Computed values

AgInSnSe4 (#82); HSE06+D3; energy of formation: -0.46 eV per atom
LiBS2 (#33); GGA-PBE; energy of formation: -0.79 eV per atom
WOsB6 (#44); GGA-PBE; energy of formation: -0.23 eV per atom
CeMg2Ni (#63); r²SCAN; energy of formation: -0.17 eV per atom
Ba2Ti3V2O9 (#123); GGA-PBE; energy of formation: -2.76 eV per atom
RbZnSb (#129); r²SCAN; energy of formation: -0.45 eV per atom
Na3GaGeO5 (#19); r²SCANh; energy of formation: -1.99 eV per atom
RbAlTi2O6 (Immm); r²SCAN+rVV10; energy of formation: -3.18 eV per atom
Ba4Cu3ReO12 (#156); r²SCAN; energy of formation: -1.94 eV per atom
KI3 (#12); GGA-PBE; energy of formation: -0.76 eV per atom [experiment: KI3 (phase not stated): formation enthalpy = -76.6 kcal/mol, or -0.83 eV/atom (298 K)]
spinel Lu2MgSe4; r²SCAN; energy of formation: -1.93 eV per atom
β-V2O(PO4) (#141); r²SCAN+rVV10; energy of formation: -2.58 eV per atom
breathing pyrochlore LiGaCr4O8; r²SCAN+U; energy of formation: -2.38 eV per atom
Sr4CoO5 (Cmcm); r²SCAN; energy of formation: -2.59 eV per atom
BaO (#63); r²SCANh; energy of formation: -2.64 eV per atom [experiment: BaO (cubic, Fm-3m): formation enthalpy = -548.1 kJ/mol (298 K)]
rock-salt CuBr; r²SCAN; energy of formation: -0.18 eV per atom [experiment: CuBr (sphalerite, F-43m): formation enthalpy = -104.6 kJ/mol]
CaHgO2 (#166); r²SCAN; energy of formation: -1.92 eV per atom
LiMnPdSi (F-43m); r²SCAN; energy of formation: -0.45 eV per atom
ScRh3B (#83); GGA-PBEsol; energy of formation: -0.74 eV per atom
Pr2Co2SiC (#71); r²SCAN; energy of formation: -0.41 eV per atom
Cu4I3Br (#215); r²SCAN+rVV10; energy of formation: -0.20 eV per atom
KNaNbOF5 (P4/nmm); r²SCAN+rVV10; energy of formation: -3.25 eV per atom
RbSbSe2 (#15); GGA-PBE; energy of formation: -0.71 eV per atom
NaLiSn2S5 (#20); r²SCAN; energy of formation: -0.81 eV per atom